Calculated properties

Within binary-encounter-Bethe (BEB) theory on G0W0 levels//ωB97X-D3(BJ), gaseous Hf(vinyl)(NMe2)3 (name: tris(dimethylamido)(vinyl)hafnium) (remark: not checked against measurements) is found to have an electron-impact ionisation rate coefficient for Maxwellian electrons at kT = 2 eV of 1.6e-15 m³/s, an electron-impact ionisation rate coefficient for Maxwellian electrons at kT = 3 eV of 1e-14 m³/s, an electron-impact ionisation rate coefficient for Maxwellian electrons at kT = 5 eV of 5.8e-14 m³/s and an electron-impact ionisation rate coefficient for Maxwellian electrons at kT = 10 eV of 2.8e-13 m³/s.
Within DFT (PBEsol), (Be, Ti) co-doped layered hexagonal GaN with 4.17% Be and 4.17% Ti on the cation sites, layers held flat (zero stress, one Ga44Be2Ti2N48 special quasirandom structure (SQS)) (remark: not checked against measurements) is found to have a relative energy (wurtzite phase = 0) of 413.5 meV per formula unit.